At the PBE0-D3(BJ)//ωB97X-D3(BJ) level, the gas-phase reaction Al(CH3)3 + cyclo[OSiH2OSiH2OSiH2] → Al(OSiH2OSiH2OSiH2CH3)(CH3)2 (second reactant: a molecular model of a siloxane ring of three Si; surface modeled: silica) (remark: not checked against measurements; the new group bends back onto the metal, which a surface may not allow) shows a heat of reaction ΔH at 298 K of -124.8 kJ mol⁻¹.
At the ωB97X-D3(BJ) level, the transition state of the gas-phase insertion SiHCl3 + SiCl2 → SiHCl2SiCl3 (singlet path) shows a magnitude of the imaginary wavenumber of 228 cm-1 and a Hirshfeld charge of the first reactant fragment of -0.03 e.
At the r2SCAN+rVV10 level, the band of the rock of OH2 bonded to Zn (mixed with the wag of OH2 bonded to Zn; bend of OH bonded to three Zn; 4 modes per cell) on hydroxylated wurtzite ZnO(10$\bar{1}$0) surface with 3.0 terminal OH, 3.0 bridging OH and 3.0 adsorbed H$_2$O per nm² (1.3 nm² cell) (remark: such values missed their lab check in r2SCAN+rVV10) shows an ω$_{harm}$ (intensity-weighted mean) of 1026 cm-1 and a harmonic frequency with H replaced by D of 736 cm-1.
At the r2SCAN+rVV10 level, the reaction Si-N + HF → Si-F + H-N of one molecule with one Si-N bond in amorphous SiOCN containing 11 atomic percent hydrogen (modeled as Si$_{40}$O$_{40}$N$_{18}$C$_{10}$H$_{14}$) (at one 1.73 Å bond picked for a low transition state, with the attacked Si bonded to 3 O and 1 N, and the leaving N to 1 H and 2 Si at angles of 116° and 116° to the bond, with the molecule beside it, before it reacts) (remark: the glass is a bond-switching model) shows a distance between the attacked Si and the leaving N of 1.77 angstrom, a separation between the Si under attack and the incoming molecule's F of 3.54 angstrom, a r(F_mol···H_transferred) of 1.04 angstrom and a distance between the leaving-group nitrogen and the transferring hydrogen of 1.45 angstrom.
According to hybrid DFT (HSE06), NP-LaPtSn (r2SCAN structure, axes b < a < c) has a Sharvin conductance per unit area through the (001) plane of 0.275 ×10¹⁵ S/m², a Sharvin conductance per unit area through the (100) plane of 0.269 ×10¹⁵ S/m², a Sharvin conductance per unit area through the (010) plane of 0.484 ×10¹⁵ S/m², a Sharvin conductance per unit area through the (110) plane of 0.430 ×10¹⁵ S/m², a Sharvin conductance per unit area through the (101) plane of 0.279 ×10¹⁵ S/m² and a Sharvin conductance per unit area through the (011) plane of 0.449 ×10¹⁵ S/m².
According to r2SCAN+rVV10//rev-vdW-DF2, the reaction CHCC* → CH* + C2* on Si-terminated tetragonal MoSi2(112) (remark: the same calculation in rev-vdW-DF2 missed its lab check; the surface itself rearranges; a much lower path may exist) has a forward activation barrier from the adsorbed reactant of 2.21 eV.
At the transition-state theory on PBE0-D3(BJ) level, the gas-phase reaction ZnH(iPr) → ZnH2 + propene (remark: not checked against measurements) shows a base-10 logarithm of the high-pressure limiting rate constant (in s⁻¹) at 200 °C of -6.8, a base-10 logarithm of the high-pressure limiting rate constant (in s⁻¹) at 300 °C of -3.2 and a base-10 logarithm of the high-pressure limiting rate constant (in s⁻¹) at 400 °C of -0.8.
According to r2SCAN+rVV10, the reaction C2H3O2* → C2H3O* + O* at a full inhibitor layer of acetic acid (bound by AcOH → C2H3O2* + ½ H2; 7.6 per nm²) on clean Ru(0001) surface (1.57 nm² cell) (remark: other bonds change too) has a Bader charge on the reacting Ru atom in the transition state of 0.32 e, a Bader charge on the reacting C atom in the transition state of 0.92 e and a Bader charge on the reacting O atom in the transition state of -0.90 e.
At the DFT (r2SCAN) level, B solute atom in the [001]-tilt Σ5 (310) symmetric grain boundary of bcc W (most stable interstitial site, one solute atom per 0.79 nm²) (remark: this method missed its lab check) shows a solute binding energy relative to an interstitial site in bulk W, negative if bound of -4.27 eV.
According to DFT (LDA), perovskite CaZrO3 ((001) film at +1% biaxial strain, space group P21/m, pseudocubic axes a ≤ b) (remark: the same calculation in PBEsol on the r2SCAN+rVV10 structure missed its lab check) has a high-frequency dielectric constant along a of 4.71, a clamped-ion permittivity along the b axis of 4.64 and an optical-frequency dielectric constant for E ∥ c of 4.70.
According to PBE0-D3(BJ)/SMD//B3LYP-D4, OH⁻-mediated Y–O bond scission in the Y$_2$O$_3$ model cluster YCl$_2$(H$_2$O)-OY(OH)$_2$(H$_2$O) in water (3 further explicit waters, etchant at 1 mol/L, hydrolysis) (remark: this method missed its lab check; in ωB97M-V/SMD it lies below a neighboring minimum, so is no barrier from that side; includes the metal's uptake of water; the metal may hold too few waters; forms with a further bridge, which can be much lower, were left out) has a ΔG(separated reactants → TS) at 25 °C for Y–O rupture of -37.7 kJ mol⁻¹.
According to r2SCAN+rVV10, AlN (wurtzite) ((0001) film at -2% biaxial strain) (remark: this method missed its lab check) has a k_t² of 3.9 %.
At the rev-vdW-DF2//r2SCAN+rVV10 level, the reaction SnH3* → SnH* + H2(g) (elimination from an adsorbed fragment; the group's H leaves with one of its own H atoms) at two bonded surface atoms (Si-SnH3 and Si-H) on H-terminated Si(110) except at the reaction site (1.25 nm² cell) (remark: not checked against measurements; a higher saddle may lie on the way; the surface rearranged as it relaxed) shows a barrier height of 1.17 eV and an energy barrier of the reverse surface reaction, from adsorbed products of 0.90 eV.
According to r2SCAN on r2SCAN+rVV10 geometries, the reaction Si-CH3 + HF → Si-F + CH4 of one molecule with one Si-CH3 bond in hydrogenated amorphous silicon carbide (SiC:H) with 42% H (modelled as Si40C44H60) (at one 1.88 Å bond picked as typical, with the attacked Si bonded to 1 H and 3 C, and the leaving C to 3 H and 1 Si at angles of 109°, 111° and 115° to the bond) (remark: barely checked against measurements; the glass is a bond-switching model; probably about 0.2 eV too low, to judge by coupled cluster on molecules) has a transition-state energy relative to the gas-phase molecule and pristine glass of 1.63 eV and an activation energy relative to the molecule's lowest-energy state next to the bond of 1.35 eV.
According to hybrid DFT (HSE06), O vacancy with 2 added H atoms near the amorphous HfO$_2$/amorphous In$_2$O$_3$ interface (5.4 Å into the amorphous HfO2 from interface 1) (remark: one site in one model; a metastable level; this method missed its lab check) has a defect level (+1/0) above E$_V$ of a-In$_2$O$_3$ of 1.39 eV.
At the hybrid DFT (HSE06) level, a Ru dopant on a Si site in 3C-silicon carbide (F$\bar{4}$3m, No. 216) (in its lowest form at each charge) (remark: not checked against measurements) shows a formation energy change ΔE$_{form}$ of the defect in charge state 0 for a -1.5% hydrostatic change in cell volume of 115 meV, a formation energy change ΔE$_{form}$ of the defect in charge state 0 for a +1.5% hydrostatic change in cell volume of -110 meV, an E$_f$(ε) − E$_f$(0) for charge state q = 0, biaxial strain ε = -2% in the (001) plane, most favorable orientation of 195 meV, an E$_f$(ε) − E$_f$(0) for charge state q = 0, biaxial strain ε = +2% in the (001) plane, most favorable orientation of -200 meV, an E$_{form}$(ε = -1%) − E$_{form}$(ε = 0), uniaxial σ ∥ [110], q = 0, lowest-energy orientation of 51 meV and an E$_{form}$(ε = +1%) − E$_{form}$(ε = 0), uniaxial σ ∥ [110], q = 0, lowest-energy orientation of -54 meV.